DFT results

Crystal & Space group & Method & Distance to the next valence band [eV] \\
\hline
RbHgAlF6 & P312 & r²SCAN & 0.00 \\
Cs2PdI2Cl4 & I4/mmm & r2SCAN+rVV10 & 0.00 \\
ZnAt2 & P42/nmc & r2SCAN+rVV10 & 0.00 \\
HoPaSi2O8 & I-4m2 & r²SCAN & 0.04 \\
Nb3Se5Cl7 & P21/m & r2SCAN+rVV10 & 0.15 \\
V3Ni5Sb5 & C2 & r²SCAN & 0.20 \\
Zn3BeO4 & I-42m & r²SCAN & 0.00 \\
BaYF6 & P-1 & r²SCAN & 0.00 \\
PbGe3Br8 & R-3m & r2SCAN+rVV10 & 0.02 \\
SbOF3 & P212121 & r²SCAN & 0.00 \\
LaHo3S6 & P21/m & r²SCAN & 0.36 \\
Cu3ScTe3 & R-3 & r²SCAN & 0.00 \\
CsK2Bi2Br9 & P321 & r2SCAN+rVV10 & 0.59 \\
InNb(PO4)2(SO4) & Cc & r²SCAN & 0.00 \\
Na2LiY3Se6 & C2/m & r2SCAN+rVV10 & 0.00 \\
BaScBSe4 & P21/m & r²SCAN & 0.62 \\